{"compound": "CoLa2H2", "space_group": "I4/mmm", "method": "DFT-PBE", "largest atomic moment [μB]": 0.90, "magnetisation [T]": 0.00, "size of the spin polarisation at Fermi level [%]": 0.0, "lead of parallel spins over the best other order [meV per magnetic atom]": -4}